Simulation summary

V$_{3}$Mn$_{4}$Si in R$\bar{3}$m, #166, -2% uniaxial deformation along [1$\bar{1}$00] by PET-OMat-S (machine-learned potential) -> strain energy per atom 4.565 meV/atom, tension-positive uniaxial stress -6.354 GPa
C18H12Br4 in P-1, +2.4% biaxial strain in the (001) plane by PET-OMAD-S+D3(BJ) (machine-learned potential) -> strain energy per atom 0.756 meV/atom, mean in-plane normal stress in the tension-positive convention 0.380 GPa
In$_{6}$S$_{7}$ in P2$_{1}$/m, #11, biaxial ε$_{∥}$ = -2.25%, (010) plane by PBEsol -> strain energy per atom 6.489 meV/atom, mean in-plane normal stress in the tension-positive convention -1.991 GPa
Bi$_{2}$Se$_{2}$Te in R3m, #160, biaxial ε$_{∥}$ = +2%, (0001) plane by rev-vdW-DF2 -> strain energy per atom 5.051 meV/atom, mean in-plane normal stress in the tension-positive convention 1.372 GPa
V$_{3}$Al in Pm$\bar{3}$n, #223, biaxial ε$_{∥}$ = +1.5%, (001) plane by SevenNet-l3i5 (machine-learned potential) -> strain energy per atom -13.65 meV/atom, mean in-plane normal stress in the tension-positive convention -2.741 GPa
Ta$_{4}$NbMo$_{5}$ in P4/mmm, #123, +2.25% [100]/[001] shear strain by SevenNet-l3i5 (machine-learned potential) -> strain energy per atom 1.410 meV/atom, shear stress 1.188 GPa
HfPdSi in Pnma, #62, under biaxial strain of +3% in the (001) plane, other dimensions fixed by PET-MAD-S 1.6 (machine-learned potential) -> strain energy per atom 32.28 meV/atom, mean in-plane normal stress in the tension-positive convention 10.17 GPa
GaAlPAs in Pmm2, #25, biaxial ε$_{∥}$ = -3%, (001) plane by PET-MAD-S 1.6 (machine-learned potential) -> strain energy per atom 14.93 meV/atom, mean in-plane normal stress in the tension-positive convention -3.815 GPa
W$_{4}$Ru$_{2}$CoCu in Amm2, #38, -1% uniaxial deformation along [001] by r2SCAN (remark: doubtful) -> strain energy per atom 1.535 meV/atom
Ga$_{2}$B$_{2}$As$_{3}$Sb in P3m1, #156, biaxial ε$_{∥}$ = -1%, (10$\bar{1}$0) plane by PET-MAD-S 1.6 (machine-learned potential) -> strain energy per atom 2.102 meV/atom, mean in-plane normal stress in the tension-positive convention -1.885 GPa
Zr$_{6}$IrSb$_{2}$ in P$\bar{6}$2m, #189, biaxial ε$_{∥}$ = -2.4%, (0001) plane by MACE-MPA-0 (machine-learned potential) -> strain energy per atom 15.68 meV/atom, mean in-plane normal stress in the tension-positive convention -4.915 GPa
Cr$_{6}$FeCoB$_{4}$ in Amm2, #38, biaxial ε$_{∥}$ = +0.8%, (001) plane by PET-OMat-S (machine-learned potential) -> strain energy per atom 1.877 meV/atom, mean in-plane normal stress in the tension-positive convention 3.965 GPa
YRuIr in Imma, -1.2% biaxial strain in the (001) plane by PET-MAD-S 1.6 (machine-learned potential) -> strain energy per atom 3.118 meV/atom, mean in-plane normal stress in the tension-positive convention -2.409 GPa
Rh in Fm-3m, +1% uniaxial strain along [110] by MEAM (force field) -> strain energy per atom 1.701 meV/atom, tension-positive uniaxial stress 3.919 GPa
C4H10N4O2 in P21/c, +1.8% shear strain between [010] and [001] by r2SCAN+D3(BJ) -> strain energy per atom 0.053 meV/atom, shear stress 0.181 GPa
Sr2SiGeH12 in R-3m, +1.2% biaxial strain in the (0001) plane by SOGGA -> strain energy per atom 0.671 meV/atom, mean in-plane normal stress in the tension-positive convention 1.168 GPa
B1 GaN, biaxial ε$_{∥}$ = -0.75%, (110) plane by LDA -> strain energy per atom 2.029 meV/atom, mean in-plane normal stress in the tension-positive convention -4.405 GPa
BaF2 in P4/nmm, -1.5% uniaxial strain along [110], other dimensions held by r2SCAN -> strain energy per atom 0.973 meV/atom, tension-positive uniaxial stress -1.180 GPa
C12H8AuN5O3 in #5, +1.5% (001) biaxial strain, out-of-plane dimension fixed by PET-OMat-S+D3(BJ) (machine-learned potential) -> strain energy per atom 0.731 meV/atom, mean in-plane normal stress in the tension-positive convention 0.642 GPa
Be4Zn2Se5Te in P3m1, +0.5% biaxial strain in the (0001) plane by PET-OMAD-S (machine-learned potential) -> strain energy per atom 0.451 meV/atom, mean in-plane normal stress in the tension-positive convention 0.732 GPa
Ruddlesden–Popper Sr$_{3}$Ti$_{2}$O$_{7}$, under biaxial strain of -4.5% in the (110) plane, other dimensions fixed by rigid-ion Morse (force field) -> strain energy per atom 64.23 meV/atom, mean in-plane normal stress in the tension-positive convention -19.62 GPa
hexagonal SrNiO$_{3}$ in P6$_{3}$/mmc, #194, biaxial ε$_{∥}$ = +2.4%, (11$\bar{2}$0) plane by r2SCAN -> strain energy per atom 10.21 meV/atom, mean in-plane normal stress in the tension-positive convention 5.517 GPa
HfCoSi in Pnma, #62, under biaxial strain of +2% in the (010) plane, other dimensions fixed by MACE-MPA-0 (machine-learned potential) -> strain energy per atom 13.32 meV/atom, mean in-plane normal stress in the tension-positive convention 7.013 GPa
CaAuAs in P$\bar{6}$m2, #187, +2.4% uniaxial deformation along [1$\bar{1}$00] by MACE-MPA-0 (machine-learned potential) -> strain energy per atom 3.444 meV/atom, tension-positive uniaxial stress 1.945 GPa
CsRbAg6Te4 in C2/m, +1.6% uniaxial strain along [001] by r2SCAN -> strain energy per atom 0.378 meV/atom, tension-positive uniaxial stress 0.199 GPa
AlNbO4 in P21212, -0.5% biaxial strain in the (100) plane by vdW-DF-cx -> strain energy per atom 0.533 meV/atom, mean in-plane normal stress in the tension-positive convention -1.686 GPa
A15 Nb3Sn in Pm-3n, +3% biaxial strain in the (001) plane by MACE-MPA-0 (machine-learned potential) -> strain energy per atom 27.17 meV/atom, mean in-plane normal stress in the tension-positive convention 7.633 GPa
Li2CaPbCl6 in R3, +3% uniaxial strain along [0001] by PBEsol -> strain energy per atom 1.381 meV/atom, tension-positive uniaxial stress 0.724 GPa
enargite-type Cu$_{3}$PSe$_{4}$, +1% uniaxial deformation along [100] by SevenNet-l3i5 (machine-learned potential) -> strain energy per atom 0.279 meV/atom, tension-positive uniaxial stress 0.429 GPa
Mn$_{4}$Ni$_{5}$ in I4/mmm, #139, biaxial ε$_{∥}$ = +3%, (001) plane by CHGNet 0.3.0 (machine-learned potential) (remark: not the ground state) -> strain energy per atom 5.727 meV/atom, mean in-plane normal stress in the tension-positive convention 2.446 GPa
Mg$_{7}$Zn in P$\bar{6}$m2, #187, uniaxial [1$\bar{1}$00] strain of +1%, laterally clamped by BEEF-vdW -> strain energy per atom 0.415 meV/atom, tension-positive uniaxial stress 0.717 GPa
Mn$_{3}$GaVSe$_{8}$ in R3m, #160, biaxial ε$_{∥}$ = -1%, (0001) plane by MACE-MPA-0 (machine-learned potential) -> strain energy per atom 1.226 meV/atom, mean in-plane normal stress in the tension-positive convention -0.935 GPa